DFT results

Fe3Zn3As4 (Im-3m) by r2SCAN+rVV10 -> heat of formation 0.13 eV/atom
Ge2W (Pnma) by r²SCAN -> heat of formation 0.07 eV/atom
AgCuS2Sb2Te2 (Cmc21) by vdW-DF3-opt2 -> heat of formation -0.14 eV/atom
tetragonal spinel Cu2GeO4 by r2SCAN+U -> heat of formation -1.27 eV/atom